Formula, Space group, System, Functional, Remark, Result
M-phase (P21/c) HfO2 (001) film with 6 layers of metal ions and vacuum on both sides, -, "1×2 cell, bare", LDA on r2SCAN+rVV10 geometries, not checked against measurements, E_surf (mean of both faces) 1.87 J/m²; E_rel (reference: bulk monoclinic P21/c) 512.7 meV per cation; magnitude of the vacuum-level offset between the two faces 0.00 eV
wurtzite AlN with Zn on 8.33% of the cation sites and Si on 8.33% of the cation sites, -, "stress-free, one quasi-random Al40Zn4Si4N48 cell", HSE06, not checked against measurements, lattice parameter a 3.103 Å; c lattice parameter 4.984 Å
titanium(III) nitride, Fm-3m, interstitial Mo (Mo_i) diffusion, PBEsol on r2SCAN geometries, not checked against measurements, "migration energy for three-dimensional diffusion 1.23 eV; solution energy at the highest saddle point, relative to bulk Mo 11.83 eV"
neutral Tc atom interacting with a neutral Pd atom in vacuum, -, "lowest electronic state found, classical scattering by the repulsive part of the potential, Pd striking Tc at rest, by laboratory energy", scalar-relativistic r2SCAN, not checked against measurements, −(1/N)(dE/dx)_n at E = 209 eV 479 eV Å²; −(1/N)(dE/dx)_n at E = 626 eV 953 eV Å²; −(1/N)(dE/dx)_n at E = 2087 eV 1870 eV Å²; −(1/N)(dE/dx)_n at E = 6261 eV 3070 eV Å²
"SrTiO3 in the perovskite structure with 1 La and 1 Al substituting for Sr and Ti, respectively, per 4 f.u.", -, "lowest arrangement found, (001) film clamped to the lattice of LaNiO3, space group P2, pseudocubic axes a ≤ b", PBEsol on r2SCAN+rVV10 geometries, not checked against measurements; for one orientation of the dopants, average BEC of O along a -2.91 e; average Z*bb(O) -2.99 e; site-averaged BEC of O along c -2.92 e
tungstyl chloride, Pmc2_1, -, r2SCAN+rVV10//rev-vdW-DF2, not checked against measurements; has imaginary modes, "Gibbs free energy of formation at 200 °C in the harmonic approximation, from solid W, O2 gas at 1 bar and Cl2 gas at 1 bar -1.464 eV per atom; Gibbs free energy of formation at 300 °C in the harmonic approximation, from solid W, O2 gas at 1 bar and Cl2 gas at 1 bar -1.398 eV per atom; Gibbs free energy of formation at 400 °C in the harmonic approximation, from solid W, O2 gas at 1 bar and Cl2 gas at 1 bar -1.334 eV per atom"
zinc-blende gallium monophosphide, F-43m, "P vacancy, charge -2, spin 1/2, about C2 symmetry, nucleus: P with 4 Ga at 2.36 to 2.39 Å, 6.39 Å from the atom with the most spin, mean of 2 alike", DD-PBE0 on HSE06 geometries, this charge is never the stable one; the isotropic part lacks core polarization, ³¹P isotropic hyperfine interaction a_iso 69.2 MHz; axial hyperfine parameter b of phosphorus-31 (with A∥ = a + 2b) 2.93 MHz
single interstitial W atom in a-Ni50Ta50, -, "relaxed from the largest voids, mean over sites", RPBE on r2SCAN geometries, the same calculation in r2SCAN missed its lab check; a learned potential made the glass; single hops understate the barrier to diffusion, minimum single-hop barrier 1.35 eV
YAG (yttrium aluminium garnet), Ia-3d, Y-site La, r2SCAN, -, La–O nearest-neighbour bond length for charge -1 2.41 Å; displacement of La from the lattice site in charge state -1 0.02 Å
WSi2, I4/mmm, "Mg on W's site, rich limits set by the pure elements or spontaneous vacancies, ignoring other compounds", r2SCAN, not checked against measurements; may not be converged with the cell's size, "solution energy of Mg under W-rich conditions, relative to bulk Mg 3.13 eV; solution energy of Mg under Si-rich conditions, relative to bulk Mg 2.20 eV"
neutral Ca atom interacting with a neutral Ti atom in vacuum, -, "lowest electronic state found, head-on collision, by centre-of-mass energy", scalar-relativistic Hartree-Fock, not checked against measurements, distance of closest approach r0 at E = 3000 eV 0.3209 Å
clean W(110), -, "tetrakis(dimethylamido)molybdenum adsorbed on a full inhibitor layer of acetic acid (bound by AcOH → C2H3O2* + ½ H2; 7.4 per nm²), less one molecule per cell,, 1.48 nm² cell, gas at 10 Pa", transition-state theory on rev-vdW-DF2//r2SCAN+rVV10, not checked against measurements; with estimated vibrations, "log10 of the fractional coverage of physisorbed or chemisorbed intact molecules in equilibrium with the gas at 250 °C, not counting reactions -11.9"
amorphous ternary oxide containing indium and zinc in a mole ratio of 1 to 1, -, "In atom (bonded to 4 O and 1 H; to 4 O without the defect; 2.31 Å from the defect) at interstitial H (charge -1; as H on metal; nearest metals Zn at 1.6 Å, In at 2.1 Å, In at 2.3 Å, Zn at 2.6 Å and Zn at 3.1 Å)", r2SCAN, "such values missed their lab check, which had only other elements; a learned potential made the glass; usually not the lowest form at this charge; includes a lasting rearrangement of the glass", ¹¹⁵In quadrupolar coupling constant C_Q 225 MHz; electric field gradient asymmetry parameter 0.31
the reaction MoH(CO)3* → Mo(CO)3* + H* on Mo(110), -, -, harmonic transition-state theory on rev-vdW-DF2, this method missed its lab check on barriers, "log10 kf(200 °C) in s⁻¹ 10.4; log10 kf(300 °C) in s⁻¹ 10.9; log10 kf(400 °C) in s⁻¹ 11.3; log10 of the reverse rate constant in s⁻¹ at 300 °C, per site at unit coverages 6.8"
fluorinated α-Al2O3(0001) with 15.3×10¹⁴ F/cm², -, "reaction AlH* + F* + SiH4(g) → AlH2* + SiH3F(g) at a top Al atom (originally bonded to 3 O and 3 F), 1.37 nm² cell", HSE06-D3(BJ)//r2SCAN+rVV10, not checked against measurements, reaction energy for uptake of the ligand 0.93 eV
"NH2 on the OH/H-terminated Si0.5Ge0.5(100) surface (OH on each dimer's Si, H on its Ge, on alternate sides of the row)", -, "coverage 0.82 per nm², intact", ωB97M-V//r2SCAN+rVV10, "not checked against measurements; one random arrangement of the alloy; at best metastable, as a reacted form is lower in r2SCAN+rVV10; a bond of the surface opens", "E_slab+ads − E_slab − E_ads,free -2.26 eV"
"AlCl3 adsorbed on fluorinated MgO(111), with 13.1 bridging F per nm²", -, "coverage 1.09 per nm², intact", HSE06-D3//r2SCAN+rVV10, not checked against measurements, adsorption energy with respect to 1/2 Al2Cl6(g) -0.13 eV
a-InGaZnO4 cooled at a rate of 270 × 10¹² K/s, -, "Ga atom (bonded to 4 O; 3.62 Å from the defect) at an O vacancy holding one H (charge -1; as H on metal; the missing O was bonded to 2 In, 1 Ga and 1 Zn; nearest metals In at 1.9 Å, Ga at 1.9 Å, Zn at 2.0 Å, In at 2.7 Å and Ga at 3.6 Å)", HSE06 on r2SCAN geometries, "such values missed their lab check; a learned potential made the glass; it may ionize in a larger cell; metals trap two of the electrons, and in HSE06 such forms are almost never as stable as charge +1", quadrupole interaction constant C_Q of the ⁷¹Ga nucleus 25.0 MHz
H⁺ dissociation from aqueous [NbOF4(H2O)]⁻ to form [NbOF4(OH)]²⁻, -, -, ωB97M-V/SMD//B3LYP-D4 with 12 explicit outer waters, this method missed its lab check; the method's mean absolute error on like measurements is 1.6 log units, ionisation constant pKa at 25 °C 6.4; standard reaction Gibbs energy at 25 °C 36.7 kJ mol⁻¹
"Ta5 cluster on defective freestanding 1L-MoS2, with 1 of every 16 top-face S atoms missing", -, unreacted with the surface, r2SCAN+rVV10, this method missed its lab check; rests on an intact structure that is metastable against reacting with the surface; the flat form isn't level, energy of the heaped or upright form less the flat-lying form -0.76 eV
gaseous CH2tBu, -, name: neopentyl radical, r2SCAN-D4//ωB97X-D3(BJ), this method's mean absolute error is over its lab check's limit, adiabatic EA -0.05 eV
"missing oxygen atom in amorphous In-Ga-Zn oxide with In, Ga and Zn in the atomic ratio 1:1:2", -, 162-atom sample no. 3, DD-PBE0, a learned potential made the glass; not checked against measurements, "effective long-range hopping barrier with the deepest site as energy zero, charge +2 1.69 eV"
"absorbed moisture (a single H2O, molecular or as two -OH groups) in amorphous indium-gallium-zinc oxide with a metal atom ratio of 1:2:1", -, "mean over sites beside voids, Fermi level at the conduction band minimum, against water vapour", HSE06, "a learned potential made the glass; not checked against measurements, and a related check on crystals missed; without dispersion", "formation energy (charge 0, as two hydroxyls) -0.92 eV; formation energy (charge 0, as a whole molecule) -0.40 eV"
amorphous In-Ga-Zn-O (In:Ga:Zn = 2:3:1), -, "Ga atom (bonded to 4 O; 3.00 Å from the defect) at an O vacancy holding two H (charge 0; as two H on metals; the missing O was bonded to 1 In and 2 Ga; nearest metals Ga at 1.8 Å, In at 2.1 Å, Ga at 2.5 Å, Zn at 3.3 Å and Ga at 3.4 Å)", r2SCAN, not checked against measurements; a learned potential made the glass; with the core hole its sign may differ, "initial-state Ga 1s core-level binding energy shift relative to the Ga average in the defect-free film 0.07 eV; ΔEB(Ga 1s, initial state) with respect to the same site in the defect-free cell 0.16 eV"
H-passivated Si(001)-(2×1) with +3.0% biaxial in-plane strain, -, "neutral In atom on Si's site, 2.51 nm² cell", RPBE//r2SCAN+rVV10, r2SCAN+rVV10 missed its lab check, "sixth-layer segregation energy, referenced to the ninth layer, negative if favourable -0.02 eV; segregation energy from the ninth atomic layer to the top atomic layer, with that site's H gone to the gas as ½ H2 (negative if favourable) -0.71 eV"
the gas-phase ion-pair formation e⁻ + MoCp2Br → MoCpBr⁺ + Cp⁻ + e⁻, -, -, B2GP-PLYP-D3(BJ)//ωB97X-D3(BJ), not checked against measurements, 0 K thermochemical threshold energy 8.63 eV
CO/Si(100)-(2×1)-F (one F bonded to each dimer atom), -, "coverage 0.85 per nm², intact", r2SCAN+rVV10, "at best metastable, as a reacted form is lower in r2SCAN+rVV10", "deformation energy of the surface 0.01 eV; molecular deformation energy on adsorption 0.00 eV; interaction energy of the strained adsorbate and surface in the distortion/interaction analysis -0.27 eV; E_ads,nl (nonlocal dispersion part of the adsorption energy) -0.12 eV; ΔZPVE upon adsorption 0.03 eV; highest harmonic vibrational frequency of the adsorbate 2215 cm-1"
Al diffusion along the coincidence interface of Cu(111) with Ta-terminated WC-type TaN(0001), -, "matched at 4:3 surface cells, rotated by 30°, TaN strained by -0.6% and -0.6%", PBEsol, the same calculation in r2SCAN missed its lab check; an idealized interface, segregation energy referenced to the solute's lowest-energy site in bulk Cu (negative values favor segregation) -0.10 eV
the gas-phase reaction SnMe(NMe2)3 + H2O → SnMe(NMe2)2(OH) + HNMe2, -, -, transition-state theory on CCSD(T)//PBE0-D3(BJ), not checked against measurements; the barrier from the reactants' complex may be much higher, log10 of the reaction frequency per molecule (s⁻¹) in 100 Pa of co-reactant at 200 °C 1.3; log10 of the reaction frequency per molecule (s⁻¹) in 100 Pa of co-reactant at 300 °C 1.5; log10 of the reaction frequency per molecule (s⁻¹) in 100 Pa of co-reactant at 400 °C 1.6
nickel monoaluminide, Pm-3m, "under a constant hydrostatic pressure of 8 GPa, in tension along [100], other stresses relaxed, stress and strain counted from the hydrostatic state", r2SCAN, past the first instability in r2SCAN, frequency of the softest non-translational phonon mode in a small supercell under 40% tensile strain (negative values denote imaginary modes) 1.23 THz; frequency of the softest non-translational phonon mode in a small supercell under 42.5% tensile strain (negative values denote imaginary modes) -1.60 THz; frequency of the softest non-translational phonon mode in a small supercell under 47.5% tensile strain (negative values denote imaginary modes) -3.67 THz; frequency of the softest non-translational phonon mode in a small supercell under 55% tensile strain (negative values denote imaginary modes) -5.52 THz
the reaction SiCl2I2* → SiCl2I* + I* on Ni-terminated δ-Ni2Si(100) (axes b < a < c), -, -, harmonic transition-state theory on rev-vdW-DF2, "this method missed its lab check on barriers; a bond is so stretched that an adsorbate may be little more than its pieces; the barrier may be too low, as DFT didn't follow the whole path", "log10 of the reverse rate constant in s⁻¹ at 300 °C, per site at unit coverages -6.3"
neutral O atom interacting with a neutral Cs atom in vacuum, -, "lowest electronic state found, head-on collision, by centre-of-mass energy", scalar-relativistic LDA, not checked against measurements, distance of closest approach r0 at E = 1000 eV 0.4754 Å; distance of closest approach r0 at E = 3000 eV 0.3102 Å